reduced-density amorphous InGaZnO4 (ρ = 5.53 g cm⁻³), Zn atom (neighbours O at 1.92, 1.93, 1.99 and 2.01 Å; nearest metal Zn at 3.00 Å; 4.71 Å from the defect) at an O vacancy holding one H (charge 0; as H on metal; the missing O was bonded to 3 In and 1 Ga; nearest metals Ga at 1.9 Å, In at 2.3 Å, In at 2.5 Å, In at 2.8 Å and In at 2.9 Å) / r²SCAN (remark: not checked against measurements; a learned potential made the glass; the isotropic part lacks core polarization; this form is never the stable one in HSE06) / isotropic part of the ⁶⁷Zn hyperfine interaction -6.1 MHz / ⁶⁷Zn hyperfine tensor eigenvalue closest to zero -5.8 MHz / ⁶⁷Zn hyperfine principal value (intermediate in magnitude) -6.0 MHz / largest-magnitude ⁶⁷Zn A-tensor principal component -6.6 MHz